Calculated properties

YSb (100) (Fm-3m) on top of Co2Al9 (001) (P21/c) | r2SCAN+rVV10 | interface separation energy 1.53 J/m² | shortest distance across the interface 2.61 Å | ΔΦ (film relative to the substrate) -0.33 eV
Ir3In on an a-HfO2 substrate | r2SCAN with HSE06 band edges (remark: a learned potential made the glass; doubtful) | p-type Schottky barrier 3.55 eV
AuZn on AlGaN2(0001) | r2SCAN | interface energy per unit area 0.96 J/m²
VGe2/F-terminated diamond (001) metal-semiconductor junction | r2SCAN with HSE06 band edges (remark: this method failed its lab check) | n-type Schottky barrier 1.40 eV | p-type Schottky barrier 3.89 eV